## amorphous gallium-zinc oxide (2:1 Ga:Zn), O atom (of a hydroxyl; neighbours Ga at 1.86 Å (which has 4 O), Zn at 1.93 Å (4 O); H at 1.001 Å; 1.0 Å from the defect) at interstitial H (charge +1; as a hydroxyl; nearest metals Zn at 2.3 Å, Ga at 2.4 Å, Zn at 2.6 Å, Zn at 2.8 Å and Ga at 3.1 Å), 1 eV broadening, energy scale calibrated to ZnO's measured peak
r2SCAN with half a core hole results
remark: not checked against measurements; a learned potential made the glass
peak cross-section of the O K-edge absorption (1st of 2 peaks): 1.45 Mb
peak cross-section of the O K-edge absorption (2nd of 2 peaks): 0.56 Mb

## low-density a-InGaZnO4 (ρ = 4.75 g/cm³), O atom (neighbours Ga at 1.86 Å (which has 4 O), Zn at 2.04 Å (4 O), Zn at 2.12 Å (4 O), In at 2.34 Å (6 O)), defect-free, quenched sample 8, 1 eV broadening, energy scale calibrated to ZnO's measured peak
LAK with a full core hole on r2SCAN geometries results
remark: not checked against measurements; a learned potential made the glass
peak cross-section of the O K-edge absorption (1st of 3 peaks): 0.77 Mb
peak cross-section of the O K-edge absorption (2nd of 3 peaks): 1.08 Mb
peak cross-section of the O K-edge absorption (3rd of 3 peaks): 0.48 Mb

## amorphous indium-gallium oxide (2:1 In:Ga), O atom (neighbours Ga at 1.89 Å (which has 4 O), Ga at 1.93 Å (4 O), In at 2.17 Å (5 O), In at 2.56 Å (5 O); 1.69 Å from the defect) at an O vacancy (charge +2; the missing O was bonded to 3 In and 1 Ga; nearest metals In at 2.1 Å, Ga at 2.1 Å, In at 2.4 Å, In at 2.7 Å and Ga at 3.1 Å), 1 eV broadening, energy scale calibrated to ZnO's measured peak
r2SCAN with a full core hole results
remark: not checked against measurements; a learned potential made the glass
peak cross-section of the O K-edge absorption (1st of 3 peaks): 1.54 Mb
peak cross-section of the O K-edge absorption (2nd of 3 peaks): 0.90 Mb
peak cross-section of the O K-edge absorption (3rd of 3 peaks): 0.53 Mb

## a-In–Ga–Zn–O with cation ratio In:Ga:Zn = 3:2:1, O atom (neighbours Ga at 1.82 Å (which has 4 O), Zn at 1.97 Å (5 O), In at 2.13 Å (6 O)), defect-free, quenched sample 2, 1 eV broadening, energy scale calibrated to ZnO's measured peak
r2SCAN with half a core hole results
remark: not checked against measurements; a learned potential made the glass
peak cross-section of the O K-edge absorption (1st of 2 peaks): 0.99 Mb
peak cross-section of the O K-edge absorption (2nd of 2 peaks): 1.40 Mb

## a-In–Ga–Zn–O with cation ratio In:Ga:Zn = 1:3:2, O atom (of a hydroxyl; neighbours Zn at 2.01 Å (which has 4 O), In at 2.21 Å (5 O), Zn at 2.23 Å (4 O); H at 0.971 Å; 0.97 Å from the defect) at interstitial H (charge +1; as a hydroxyl; nearest metals Zn at 2.4 Å, In at 2.5 Å, Zn at 2.6 Å, Ga at 2.8 Å and Zn at 3.5 Å), 1 eV broadening, energy scale calibrated to ZnO's measured peak
r2SCAN with half a core hole results
remark: not checked against measurements; a learned potential made the glass
peak cross-section of the O K-edge absorption (1st of 3 peaks): 1.44 Mb
peak cross-section of the O K-edge absorption (2nd of 3 peaks): 0.83 Mb
peak cross-section of the O K-edge absorption (3rd of 3 peaks): 0.89 Mb

## amorphous indium-gallium oxide (1:5 In:Ga), O atom (neighbours Ga at 1.86 Å (which has 4 O), Ga at 1.87 Å (5 O), Ga at 2.09 Å (5 O)), defect-free, quenched sample 3, 1 eV broadening, energy scale calibrated to ZnO's measured peak
r2SCAN with half a core hole results
remark: not checked against measurements; a learned potential made the glass
peak cross-section of the O K-edge absorption (1st of 2 peaks): 1.26 Mb
peak cross-section of the O K-edge absorption (2nd of 2 peaks): 1.08 Mb